Computed values

vaesite (NiS$_{2}$) by PBEsol → ΔE$_{f}$ -0.38 eV per atom; vs experimental value: formation enthalpy -131.4 kJ/mol, or -0.454 eV/atom (298 K)
Ta2O5 in Cmmm by r2SCAN (remark: doubtful: it includes the strain energy of another functional's geometry) → ΔE$_{f}$ -3.10 eV per atom; vs experimental value: Ta2O5 (phase not stated): formation enthalpy -488.8 kcal/mol (298 K, combustion calorimetry)
MgCdSn$_{2}$O$_{6}$ in Cm, #8 by MACE-MPA-0 (machine-learned potential) → ΔE$_{f}$ -1.84 eV per atom
Mg4SSe3 in P-6m2 by PET-OMat-S (machine-learned potential) → ΔE$_{f}$ -1.25 eV per atom
Sr2RuSnO6 in I4/m by r2SCAN (remark: doubtful: it includes the strain energy of another functional's geometry) → ΔE$_{f}$ -2.25 eV per atom
Mg6SeSTe4 in C2/m by revPBE → ΔE$_{f}$ -1.00 eV per atom
Na3LiV4O12 in C2 by PBE → ΔE$_{f}$ -2.33 eV per atom
PtPdGeSi in Pmn2$_{1}$, #31 by PBEsol (remark: doubtful: it includes the strain energy of another functional's geometry) → ΔE$_{f}$ -0.59 eV per atom
In3GaSb3N in Pm by r2SCAN (remark: doubtful: it includes the strain energy of another functional's geometry) → ΔE$_{f}$ -0.03 eV per atom
Na$_{2}$AuAs in Cmcm, #63 by PBE → ΔE$_{f}$ -0.50 eV per atom
ordered HgS$_{0.2}$Te$_{0.8}$ in Imm2, #44 by PET-OMAD-S (machine-learned potential) → ΔE$_{f}$ -0.13 eV per atom
Janus PtSSe by r2SCAN (remark: doubtful: it includes the strain energy of another functional's geometry) → ΔE$_{f}$ -0.42 eV per atom